Formula, Symmetry, Theory, Net moment [μB per atom]
CaPt(CN)2, Cmcm, PBEsol, 0.00